Calculated properties

When the (110) surface of Ca2Pd2Au3 (C2/m) (12.0 Å film) is calculated with r2SCAN, the mean nearest-neighbour distance is 2.741 Å, the slab thickness between the outermost nuclei is 10.47 Å and the minimum atomic pair distance r$_{min}$ is 2.653 Å.
When substitutional C on the N site (site 2 of 3) in MoCa$_2$N$_3$ (P$\bar{1}$, no. 2) (1 in 18) is calculated with r2SCAN, the a is 5.780 Å, the lattice constant b is 5.933 Å, the lattice constant c is 6.520 Å, the average distance from the dopant site to its 2 nearest neighbors is 2.015 Å and the relative change in mean atomic volume is 0.823 %.
When a RuCaAsF(100) slab (P4/nmm, no. 129) (4.0 Å film) is calculated with rev-vdW-DF2 (remark: doubtful: it includes the strain energy of another functional's geometry), the surface energy is 1.29 J/m^2.
We ran PBEsol on a thin film exposing the (010) face of GaFeSc$_4$ (about 12 Å thick (on the ordered crystal's own axes), with Mg for the outermost Sc) and found that its calculated electronic band gap is 0.00 eV.
We ran r2SCAN on the (10-10) surface of La3RhIn3Sn2 (P-62m) (19.9 Å film) and found that its D(E) averaged from about 0.2 eV below to about 0.2 eV above E$_F$ is 0.452 states/eV per atom.
We ran HSE06 on a neutral Ag vacancy (site 3 of 3) in SnAg$_4$Ba$_2$Ge$_3$ (P$\bar{4}$m2, no. 115) (40-atom cell, from the pure elements) (remark: doubtful: it includes the strain energy of another functional's geometry) and found that its formation energy E$_f$ is 0.56 eV.
When a Nb$_5$Ta$_2$(10$\bar{1}$1) slab (R$\bar{3}$m, no. 166) (7.9 Å film) is calculated with PBEsol+DMFT, the highest long-lived on-site d-electron moment in the paramagnetic (PM) phase is 0.275 Bohr magnetons, the instantaneous d-shell moment (maximum over sites) is 1.812 Bohr magnetons and the quasiparticle mass enhancement factor m*/m$_b$ is 1.115.
We ran SG4 on Zn$_3$CdBe$_4$Te$_8$ (P3m1, no. 156) and found that its mean electronic dielectric constant ε$_∞$ is 8.216 and its long-wavelength refractive index n$_∞$ averaged over polarisation directions is 2.866.
When a neutral Cu vacancy in SnCu$_3$Cs$_2$F$_{12}$ (R$\bar{3}$m, no. 166) (36-atom cell) is calculated with SCAN0 (remark: not the ground state; doubtful: the moment doesn't fit the electron count, so bands are partly filled on this k-mesh), the calculated width of the largest electronic gap close to E$_F$ is 0.648 eV, the calculated gap between the highest occupied and lowest unoccupied levels is 0.000 eV, the net magnetic moment of the simulation cell (spin only) is 4 Bohr magnetons and the largest single-site spin moment (m$_{max}$) is 1.019 Bohr magnetons.
We ran SOGGA on a neutral Pt vacancy (site 1 of 4) in TaPt9Cu2 (P4/mmm) (24-atom cell, from the pure elements) (remark: doubtful: it includes the strain energy of another functional's geometry) and found that its formation energy E$_f$ is 2.29 eV.
When PrLi$_3$Sb$_2$ (P$\bar{3}$m1, no. 164) is calculated with MGGAC, the D(E) averaged from about 0.2 eV below to about 0.2 eV above E$_F$ is 1.052 states/eV per atom, the degree of spin polarisation around E$_F$ is 88.26 % and the largest single-site spin moment (m$_{max}$) is 2.138 Bohr magnetons.
When a neutral O vacancy (4-fold site) in BiSc$_2$NaO$_6$ (R3, no. 146) (40-atom cell, from the pure elements) is calculated with r2SCAN, the formation energy E$_f$ is 2.49 eV.
When a TaRb$_2$F$_2$Br$_4$(110) slab (C2/m, no. 12) (5.9 Å film) is calculated with HSE06 (remark: doubtful: it includes the strain energy of another functional's geometry), the surface energy is 0.04 J/m^2.
When an InCu$_2$LaGe(100) slab (P4/nmm, no. 129) (6.4 Å film) is calculated with r2SCAN, the D(E) averaged from about 0.2 eV below to about 0.2 eV above E$_F$ is 0.563 states/eV per atom.
When the (11-20) surface of Mg2Zn3SSe4 (R3m) (4.0 Å film) is calculated with PBEsol, the surface energy is 0.34 J/m^2.
We ran r2SCAN on In substituting for Pd (site 2 of 3) in RhPd3Te6 (R3) (1 in 12) (remark: doubtful: it includes the strain energy of another functional's geometry) and found that its substitutional energy is 0.07 eV.
When Mg3ZnW4N8 (C2/m) is calculated with r2SCAN, the crystal density is 10.49 g/cm³, the mean nearest-neighbour distance is 2.133 Å, the a is 21.84 Å, the lattice constant b is 2.913 Å, the lattice constant c is 5.042 Å and the ∠(a, c) of the conventional cell is 103.3 °.
We ran optB88-vdW on a fluorite CeO$_2$(111) slab (6.2 Å film) and found that its E$_{vac}$ − E$_{CBM}$ is 5.31 eV. In the lab, CeO2 (Fm-3m) shows an electron affinity of 4 eV (from conduction band minimum versus vacuum).
When substitutional Cu on the Au site in Ga$_2$AuPd$_2$ (P4/mbm, no. 127) (1 in 6) is calculated with HSE06 (remark: doubtful: it includes the strain energy of another functional's geometry), the substitutional energy is 0.24 eV.
When Mg2NiAl3 (P63/mmc) is calculated with HSE06, the compression modulus is 87 GPa.
When CuPt$_{12}$Rh$_3$ (P4/mmm, no. 123) is calculated with PET-OMat-S (machine-learned potential), the compression modulus is 230 GPa.
We ran PBEsol on a Ni$_2$CoTi$_2$Si$_4$(11$\bar{2}$0) slab (P3m1, no. 156) (3.8 Å film) and found that its D(E) averaged from about 0.2 eV below to about 0.2 eV above E$_F$ is 0.778 states/eV per atom.
When a neutral Zn vacancy in ZnCdGeO$_4$ (Cmcm, no. 63) (28-atom cell) is calculated with r2SCAN0, the calculated gap between the highest occupied and lowest unoccupied levels is 2.623 eV, the net magnetic moment of the simulation cell (spin only) is 2 Bohr magnetons and the largest single-site spin moment (m$_{max}$) is 0.813 Bohr magnetons.
When Pt$_2$Fe$_2$V (C2/m, no. 12) is calculated with PBEsol+DMFT, the calculated electronic band gap is 0.00 eV.